{"formula": "(111)-oriented polar orthorhombic ZrO2 (space group Pca2_1) between short-circuited (0001)-oriented ruthenium electrodes", "case": "6 cation planes thick, hcp Ru strained to fit the film, abrupt single-domain model, polarization counted from cubic fluorite, with 1 O added for each outermost cation at its top interface, polarized away from the top interface", "xc": "TASK on r²SCAN+rVV10 geometries", "remark": "the same calculation in HSE06 missed its lab check", "Φ_n (P pointing away from the interface) [eV]": 2.96, "electron injection barrier at the electrode to which the polarization points [eV]": 2.28, "hole injection barrier at the electrode from which the polarization points away [eV]": 2.14, "hole barrier height for polarization directed toward the interface [eV]": 2.81}
{"formula": "bare Mo(110)", "case": "band of the twist of NH2 bonded to two Mo (mixed with the rock of NH2 bonded to two Mo; wag of NH2 bonded to two Mo; the lower in wavenumber of 2 such; one mode per cell) at the reacting site after the step N2H4 → NH2* + NH2* (N2H4 dissociates at its N-N bond), 1.1 nm² cell", "xc": "r²SCAN+rVV10", "remark": "the product may have lower forms", "portion of the band attributable to the stated motion [%]": 36}
{"formula": "Hf0.5Zr0.5O2 (polar orthorhombic Pca2₁) doped with Gd on 6.25% of the cation sublattice and charge-balanced by vacancies on 1.56% of O sites", "case": "(001) film at +2% biaxial strain, one quasi-random Hf15Zr15Gd2O63 cell, uniform polarization reversal with the polar and spacer layers swapping roles", "xc": "r²SCAN+rVV10", "remark": "4f levels left out", "V‡ per cation site [Å³]": 35.19, "calculated bandgap energy (at the transition state) [eV]": 3.76}
{"formula": "SiO2(101) (α-cristobalite, 4.9 single silanols/nm²)", "case": "band of the antisymmetric Mo-C stretch of C bonded to Mo and O (mixed with the skeletal bend at C bonded to Mo and O; skeletal bend at Mo bonded to five C and O; 3 modes per cell) at the reacting site after the step Mo(CO)6 → Mo(CO)5* + CO, 1.6 nm² cell", "xc": "r²SCAN+rVV10", "remark": "such values missed their lab check in r2SCAN+rVV10; the product may have lower forms; less sure, as it couples to atoms that were held", "intensity-weighted band centre (harmonic) [1/cm]": 370, "harmonic frequency of the deuterated isotopologue (D replacing H) [1/cm]": 372}
{"formula": "the first transition state in the aqueous cleavage of the Si-O bond of Si(OSiH3)2F-OSiH3 (a cluster model of SiO2) by NH2OH (by its O)", "case": "3 further explicit waters, etchant at 1 mol/L, associative path; at this point: Si-O forms", "xc": "ωB97M-V/SMD//B3LYP-D4", "Wiberg bond order (WBO) of the silicon–oxygen bond to the leaving group": 0.72, "q_IAO(central Si) [e]": 1.95, "leaving O atom charge (IAO) [e]": -1.01, "Wiberg bond index (WBI) for the incipient Si–O bond": 0.17}
{"formula": "surface decomposition of SiCl2I* to SiCl2* + I* on the Si termination of Mo5Si3(110)", "xc": "optB88-vdW//rev-vdW-DF2", "remark": "the same calculation in rev-vdW-DF2 missed its lab check; the saddle is mainly another motion than the bond's breaking", "activation barrier relative to the adsorbed reactant [eV]": 0.11}
{"formula": "a CuInP2S6-type monolayer of AgSbP2Se6", "case": "relaxed from a polar start, dipole pointing down", "xc": "DFT (PBEsol)", "remark": "not checked against measurements", "E_v vs. top-surface vacuum level [eV]": -5.305, "conduction band minimum relative to the top vacuum level [eV]": -4.046}
{"formula": "heavily doped InSb (F-43m) with 3.12% substitution of In by Si ([Si] = 4.5×10²⁰ cm⁻³)", "case": "periodic array of neutral dopants, at the undoped r2SCAN+rVV10 lattice, no spin-orbit coupling", "xc": "TASK on r²SCAN geometries", "remark": "the same calculation in HSE06 missed its lab check", "calculated shift in band-gap energy when the undoped host is given as many electrons, balanced by a uniform positive background charge [eV]": -0.009}
{"formula": "indium zinc oxide (amorphous, 1 In per 2 Zn)", "case": "O atom (bonded to 1 In and 3 Zn; 3.22 Å from the defect) at an O vacancy holding one H (charge +1; as H on metal; the missing O was bonded to 3 In and 2 Zn; nearest metals Zn at 1.9 Å, In at 2.1 Å, In at 2.5 Å, In at 2.7 Å and Zn at 2.7 Å)", "xc": "LAK on r²SCAN geometries", "remark": "such values missed their lab check; a learned potential made the glass; the sign means little, as η is near 1", "C_Q(¹⁷O) [MHz]": -2.49}
{"formula": "a-InGaZnO (In:Ga:Zn = 1:3:2)", "case": "O atom (bonded to 1 In, 2 Ga and 1 Zn; 3.98 Å from the defect) at interstitial H (charge -1; as a hydroxyl; nearest metals Ga at 2.4 Å, Zn at 2.5 Å, In at 2.6 Å, Zn at 2.8 Å and Zn at 2.8 Å)", "xc": "r2SCAN meta-GGA", "remark": "such values missed their lab check; a learned potential made the glass; metals trap two of the electrons, and in HSE06 such forms are almost never as stable as charge +1", "C_Q(¹⁷O) [MHz]": -1.12, "η_Q": 0.85}
{"formula": "bixbyite In2O3", "case": "Ti on the In site complexed with a missing In atom (Ti_In–v_In), on the In site with 6 O neighbours at a mean 2.18 Å and the In site with 6 O neighbours at a mean 2.19 Å, net spin 1 μB at charge -1 and 0 μB at charge -2, in a metastable form at charge -1", "xc": "HISS", "remark": "one charge is never the lowest (negative U); such values missed their lab check", "E_em^vert (e⁻ capture, initial q = -1) [eV]": 0.23, "E_abs for electron photoemission to the conduction band from q = -2 (vertical) [eV]": 2.79}
{"formula": "SiC", "sg": "F-43m", "case": "Al on Si's site at the Si core of the 90° Shockley partial, Burgers vector 1/6⟨112⟩, line along ⟨110⟩, glide plane (111), core structure: glide set, with the double-period reconstruction, one defect per 12.3 Å of line", "xc": "r2SCAN meta-GGA", "remark": "this method missed its lab check in Si", "dislocation binding energy with the Fermi level at the middle of the band gap, positive if attractive, defect charge -1 in the bulk and +1 at the dislocation core [eV]": 0.66, "dislocation binding energy of the defect with charge -1, positive if attractive [eV]": 0.59}